First-principles data

## SrDyCuSe3 (space group Pnma)
derived from a search for surface states (r2SCAN) results
remark: 4f levels left out
surface-to-bulk band gap ratio (semilocal DFT): 51 %

## Cd2SeS (space group Pna21)
derived from a search for surface states (r2SCAN+rVV10) results
remark: may differ on a face or cut of like energy
surface-to-bulk band gap ratio (semilocal DFT): 100 %

## LuAgSe2 (space group P212121)
derived from a search for surface states (r2SCAN+rVV10) results
remark: may differ on a face or cut of like energy
surface-to-bulk band gap ratio (semilocal DFT): 100 %

## chalcopyrite MgSiAs2 (space group I-42d)
derived from a search for surface states (r2SCAN) results
remark: may differ on a face or cut of like energy
surface-to-bulk band gap ratio (semilocal DFT): 72 %

## In2GeTe4 (space group I-4)
derived from a search for surface states (r2SCAN+rVV10) results
remark: the crystal distorts in a learned potential
surface-to-bulk band gap ratio (semilocal DFT): 0.00 %

## ZnGa2GeN4 (space group I-42m)
derived from a search for surface states (r2SCAN) results
remark: may differ on a face or cut of like energy
surface-to-bulk band gap ratio (semilocal DFT): 88 %

## InNbO4 (space group P2/c)
derived from a search for surface states (r2SCAN) results
surface-to-bulk band gap ratio (semilocal DFT): 98 %

## CsCl-type MgO
derived from a search for surface states (r2SCAN) results
remark: a learned potential puts a cut that couldn't be used 0.75 J/m² lower; the crystal distorts in a learned potential
surface-to-bulk band gap ratio (semilocal DFT): 55 %

## Cd4Te3Se (space group P-43m)
derived from a search for surface states (r2SCAN+rVV10) results
surface-to-bulk band gap ratio (semilocal DFT): 99 %

## Ba2Ge2Te5 (space group Pna21)
derived from a search for surface states (r2SCAN+rVV10) results
remark: may differ on a face or cut of like energy
surface-to-bulk band gap ratio (semilocal DFT): 76 %

## zinc-blende MgSe (space group F-43m)
derived from a search for surface states (r2SCAN) results
surface-to-bulk band gap ratio (semilocal DFT): 98 %

## YGaN2 (space group Pmc21)
derived from a search for surface states (r2SCAN) results
surface-to-bulk band gap ratio (semilocal DFT): 98 %

## InSbSe (space group Pnma)
derived from a search for surface states (r2SCAN+rVV10) results
remark: may differ on a face or cut of like energy
surface-to-bulk band gap ratio (semilocal DFT): 99 %

## InP
derived from a search for surface states (r2SCAN+rVV10) results
surface-to-bulk band gap ratio (semilocal DFT): 100 %

## Mg6TiO8 (space group Fm-3m)
derived from a search for surface states (r2SCAN) results
surface-to-bulk band gap ratio (semilocal DFT): 89 %

## ZnGaPS (space group Pmm2)
derived from a search for surface states (r2SCAN+rVV10) results
surface-to-bulk band gap ratio (semilocal DFT): 100 %